At the r2SCAN level, K6ZnF12 (R-3) shows a modulus of the zinc nuclear quadrupole coupling e²Qq/h of 1.92 MHz and a highest Zn NQR frequency of 0.576 MHz.

At the r²SCAN+rVV10 level, C10H4Cl5NO2S (P-1) shows a hole mass mh at 8 degrees from [10−1] of 2.9 mₑ, a hole mass mh at 25 degrees from [1−11] of 11 mₑ and a hole mass mh at 20 degrees from [111] of 27 mₑ.

At the r2SCAN level, Na5TbMo4O16 (I41/a) shows a dNN(Mo–O) of 1.74 Å, a dNN(Na–O) of 2.29 Å and a dNN(Tb–O) of 2.37 Å.

At the r2SCAN level, Rb3Lu(BO3)2 (No. 164) shows a calculated bandgap of 3.28 eV.